- Cl6 Li3 Tl1 in C2/m: r²SCAN high-frequency dielectric constant 3.30
- CuAl2SiP3Se in Pmn21, temperature: 300: Boltzmann equation in PET-MAD, on a structure that the potential relaxed and DFT didn't fractional contribution of the wave-like channel to κph at T = 300 K from the BTE using a machine-learning potential (MLP) 1 %, MLIP-BTE ratio of four-phonon to total scattering for heat-conducting modes at T = 300 K 6 %, phonon MFP at 50% of cumulative κL at 300 K from the Boltzmann transport equation with an MLIP 196.1 nm
- Ba1 Bi1 Cd1 P1 in P4/nmm: r²SCAN+rVV10 localised surface plasmon Q factor (−ε1/ε2) for 633 nm light 0.00
- YC in Pnma: r²SCAN net spin moment 0.0 μB per atom